Simulation summary

YGa2AlN4 (space group I-4, #82) was studied in GGA-PBEsol, where its lowest zone-centre optic mode frequency (negative when imaginary) equals 185.8 1/cm, its average ε_∞ equals 6.256, its mean long-wavelength refractive index equals 2.501 and its signed birefringence (n_ε − n_ω) equals 0.024. Ba2CdTeO6 (space group R-3, #148) (+3.6% isotropic strain within the (0001) plane) was studied in r2SCAN meta-GGA, where its lowest zone-centre optic mode frequency (negative when imaginary) equals 91.56 1/cm, its average ε_∞ equals 4.215 and its mean long-wavelength refractive index equals 2.053. stannite CuZn2InS4 (space group I-42m, #121) (+2.4% strain applied along the [110] axis) was studied in PBEsol+D3(BJ), where its lowest zone-centre optic mode frequency (negative when imaginary) equals 65.28 1/cm. Within r2SCAN meta-GGA, Ni5SiAs (space group P4/mmm, #123) (-0.5% strain applied along the [001] axis) is found to have a lowest zone-centre optic mode frequency (negative when imaginary) of 149.0 1/cm.